O2 Sm2 Te1 (I4/mmm) by GGA-PBEsol => N(E) within ~0.2 eV of E_F 3.036 states/eV per atom, spin polarization near the Fermi level 96.43 %, max. atomic spin moment m_s 5.116 μB
Cd1 Li1 Pt1 Sn1(110) (F-43m), 9.2 Å thick by r²SCAN => N(E) within ~0.2 eV of E_F 0.305 states/eV per atom
Ni1 Zr1, (001) slab, about 8 Å thick, with platinum in place of the outermost nickel by GGA-PBEsol => N(E) within ~0.2 eV of E_F 0.896 states/eV per atom
ordered MoGe0.5Si1.5(010) (Amm2), 9.1 Å thick by GGA-PBE => N(E) within ~0.2 eV of E_F 0.474 states/eV per atom
FeB-type MnB(001), 4.1 Å thick by r²SCAN => N(E) within ~0.2 eV of E_F 0.590 states/eV per atom, spin polarization near the Fermi level -53.49 %, max. atomic spin moment m_s 3.465 μB
Si1 Ta2(101) (I4/mcm), 7.9 Å thick by GGA-PBEsol => N(E) within ~0.2 eV of E_F 0.804 states/eV per atom
Ag3 H4 Li1 Pd2(010) (Amm2), 6.9 Å thick by r²SCAN => N(E) within ~0.2 eV of E_F 0.130 states/eV per atom
B2 MgAg (Pm-3m) by GGA-PBE => N(E) within ~0.2 eV of E_F 0.276 states/eV per atom, Fermi velocity averaged over the Fermi surface 12.90 10⁵ m/s
tetragonal WSi2(001) (I4/mmm), 3.9 Å thick by LDA => N(E) within ~0.2 eV of E_F 1.128 states/eV per atom
La3 Sn1 (Pm-3m) by GGA-PBE => N(E) within ~0.2 eV of E_F 1.372 states/eV per atom, Fermi velocity averaged over the Fermi surface 3.102 10⁵ m/s
Ge1 Pd1, (001) slab, ~10 Å thick by r2SCAN+rVV10 => N(E) within ~0.2 eV of E_F 0.496 states/eV per atom
B27 TiSi by BLYP => N(E) within ~0.2 eV of E_F 0.304 states/eV per atom